Calculated properties

TaNbAs2 (space group Imm2, orthorhombic), +2.4% biaxial strain parallel to (100), zero out-of-plane strain by r2SCAN => E_strained − E_unstrained 22.90 meV/atom, average in-plane normal stress (+ tensile, − compressive) 8.483 GPa
Zr2InC MAX phase (space group P6_3/mmc, hexagonal), +2% biaxial strain parallel to (0001), zero out-of-plane strain by LDA => E_strained − E_unstrained 13.13 meV/atom, average in-plane normal stress (+ tensile, − compressive) 6.459 GPa
AlCl3 (space group C2/m), +1% biaxial strain in the (001) plane by PBEsol+D3 => E_strained − E_unstrained 0.730 meV/atom, average in-plane normal stress (+ tensile, − compressive) 0.974 GPa
HInO2 (space group Pmn2_1, orthorhombic), uniaxial strain ∥ [001]: -3% by PBEsol => E_strained − E_unstrained 5.165 meV/atom, σ (uniaxial, tension positive) -5.273 GPa
CaF2 (space group Pnma), -3% uniaxial strain along [010], other dimensions held by r2SCAN => E_strained − E_unstrained 5.879 meV/atom, σ (uniaxial, tension positive) -4.404 GPa
Al5GaP6 (space group P31m, trigonal), +1.6% biaxial strain parallel to (0001), zero out-of-plane strain by PBE => E_strained − E_unstrained 6.568 meV/atom, average in-plane normal stress (+ tensile, − compressive) 3.045 GPa
SnPbS2 (space group P4/mmm, tetragonal), +1.5% shear, axes [110] and [001] by revPBE => E_strained − E_unstrained 0.378 meV/atom, σ_shear 0.299 GPa
NaLiTa2O6 (space group R32, rhombohedral), uniaxial strain ∥ [1-100]: +4.5% by PBE => E_strained − E_unstrained 14.65 meV/atom, σ (uniaxial, tension positive) 8.460 GPa
SnSi3Ge4 (space group Cm, monoclinic), +1.6% biaxial strain parallel to (001), zero out-of-plane strain by LDA => E_strained − E_unstrained 6.692 meV/atom, average in-plane normal stress (+ tensile, − compressive) 2.922 GPa
ferberite (FeWO4) (space group P2/c), +1.6% uniaxial strain along [001] by PET-OMat-S (machine-learned potential) => E_strained − E_unstrained 1.640 meV/atom, σ (uniaxial, tension positive) 2.801 GPa
LiMg2 (space group P-3m1), +1.5% uniaxial strain along [11-20] by PET-OMat-S (machine-learned potential) => E_strained − E_unstrained 0.463 meV/atom, σ (uniaxial, tension positive) 0.442 GPa
MgZn3S2Se2 (space group Pm), +3.6% shear strain between [001] and [100] by PBE => E_strained − E_unstrained 1.987 meV/atom, σ_shear 0.783 GPa
HfGeTi2O8 (space group Pmm2, orthorhombic), +1.5% shear, axes [010] and [001] by PET-OMAD-S+D3(BJ) (machine-learned potential) (remark: doubtful: it relaxed to a cell whose proportions differ from the given one's by over 8%) => E_strained − E_unstrained -11.76 meV/atom, σ_shear 2.807 GPa
rutile germanium dioxide (space group P4_2/mnm, tetragonal), under uniaxial strain of +1.6% in the [100] direction, other dimensions fixed by rigid-ion Morse (force field) => E_strained − E_unstrained 3.160 meV/atom, σ (uniaxial, tension positive) 6.612 GPa
MnFePd3Ni3 (space group Amm2, orthorhombic), uniaxial strain ∥ [010]: +0.75% by MACE-MPA-0 (machine-learned potential) => E_strained − E_unstrained 0.319 meV/atom, σ (uniaxial, tension positive) 1.039 GPa
NaMgF3 (sodium magnesium fluoride) (space group Pnma, orthorhombic), +2.25% biaxial strain parallel to (001), zero out-of-plane strain by PBEsol => E_strained − E_unstrained 5.934 meV/atom, average in-plane normal stress (+ tensile, − compressive) 3.549 GPa
Ta2Nb2Mo2C3 (space group C2/m, monoclinic), -1.5% (001) biaxial strain by MACE-MPA-0 (machine-learned potential) => E_strained − E_unstrained 9.446 meV/atom, average in-plane normal stress (+ tensile, − compressive) -7.630 GPa
InGaAlSb3 (space group Imm2, orthorhombic), +3% shear, axes [010] and [100] by PET-OMat-S (machine-learned potential) => E_strained − E_unstrained 1.498 meV/atom, σ_shear 0.486 GPa
Hf2ZrTiO8 (space group C222, orthorhombic), +3.6% biaxial strain parallel to (001), zero out-of-plane strain by PBE => E_strained − E_unstrained 38.10 meV/atom, average in-plane normal stress (+ tensile, − compressive) 11.65 GPa
Mg2TiGeO6 (space group R3, rhombohedral), uniaxial strain ∥ [0001]: -1% by rigid-ion Morse (force field) => E_strained − E_unstrained 0.820 meV/atom, σ (uniaxial, tension positive) -2.562 GPa
elpasolite dipotassium sodium hexafluoroaluminate, -1.5% (111) biaxial strain by LDA => E_strained − E_unstrained 2.181 meV/atom, average in-plane normal stress (+ tensile, − compressive) -1.942 GPa
Mo6PtAl (space group Pm-3, cubic), +1.6% (110) biaxial strain by PBEsol => E_strained − E_unstrained 10.39 meV/atom, average in-plane normal stress (+ tensile, − compressive) 6.889 GPa
Co2ZrSi2 (space group I4/mmm, tetragonal), uniaxial strain ∥ [110]: -2.25% by SevenNet-0 (machine-learned potential) => E_strained − E_unstrained 3.785 meV/atom, σ (uniaxial, tension positive) -4.103 GPa
h-boron nitride, -1.5% (0001) biaxial strain by LDA => E_strained − E_unstrained 14.22 meV/atom, average in-plane normal stress (+ tensile, − compressive) -17.94 GPa